When monoclinic Hf₂Nb₂CN₃ (space group P2/m, no. 10) is calculated with HSE06, the calculated band gap is 0.00 eV.